Simulation summary

With WC, we obtain for NiCu<sub>3</sub> in #65 (at p = 4.5 GPa) a calculated band gap of 0.00 eV. Measurements on Cu0.75Ni0.25 (alloy, Fm-3m) at ambient pressure find a band gap of 0 eV (metallic, no gap).